Simulation summary

Crystal & Symmetry & Method & Remark & Result \\
\hline
HfP4Y3 & Cmmm & r2SCAN & - & states at Fermi level with spin-orbit coupling 0.20 per eV per atom; cohesive energy with spin-orbit coupling 5.73 eV/atom \\
AgCa2O6Ru & R3 & r2SCAN & - & bulk modulus 102 GPa \\
Ba2NiSn6 & P-3m1 & r2SCAN & - & absorption of a small sphere in water (400 to 700 nm) 14 μm²/μm³; absorption of a small sphere in water (700 to 1350 nm) 5.0 μm²/μm³ \\
HfTiAs2 & R3m & r2SCAN & - & states at Fermi level with spin-orbit coupling 0.22 per eV per atom \\
Ba2RhPdBi4 & Amm2 & r²SCAN+rVV10 & - & states at the Fermi level 0.39 per eV per atom \\
β2-F6Na2Th & - & r2SCAN & - & electron mass (along c) 8.4 m_e \\
GaInLi2S4 & I-4 & r2SCAN & - & energy of formation -1.16 eV per atom \\
Cl5P4S6Ta & P-1 & r²SCAN+rVV10 & - & nearest neighbours (P–S) 1.99 Å; nearest neighbours (Ta–Cl) 2.29 Å \\
BiFrO8Se2 & R-3 & r2SCAN & - & distance to the next valence band 0.49 eV \\
HfIrMnZr & F-43m & r2SCAN & - & interband ε2 (0.5 eV) 42; interband ε2 (0.75 eV) 27; interband ε2 (1 eV) 24; interband ε2 (1.25 eV) 24; interband ε2 (1.5 eV) 26; interband ε2 (2 eV) 21 \\
In8La2Mn & P4/mmm & r2SCAN & - & largest spin moment within a sphere 3.84 μB \\
LaMgNiAl & Cmc21 & r2SCAN & - & states at the Fermi level per eV per atom of its element (La 5d) 0.61; states at the Fermi level per eV per atom of its element (La 4f) 0.050; states at the Fermi level per eV per atom of its element (Ni 3d) 0.21; states at the Fermi level per eV per atom of its element (Al 3p) 0.27 \\
AlCo2Fe2GaMn2 & P-4m2 & r2SCAN & - & volume 12.0 Å³ per atom \\
AuBiPd6 & P4/mmm & r2SCAN & - & nearest neighbours (Pd–Pd) 2.79 Å; nearest neighbours (Pd–Au) 2.82 Å; nearest neighbours (Pd–Bi) 2.82 Å \\
AlLa2P3 & C2/c & r2SCAN & - & electron density of states mass 1.1 m_e; effective density of conduction states at 300 K 2.9e+19 per cm³; distance to the next conduction band 0.00 eV; hole mass 0.57 m_e; hole density of states mass 0.68 m_e; effective density of valence states at 300 K 1.4e+19 per cm³ \\
CoFe2Ga & P4/mmm & r2SCAN & metallic, and in good metals electrons carry most of the heat & bulk over shear modulus 2.15; longitudinal sound speed 5.57 km/s; transverse sound speed 2.98 km/s; mean sound speed 3.33 km/s; Debye temperature 433 K; minimum lattice thermal conductivity 1.2 W/(m K) \\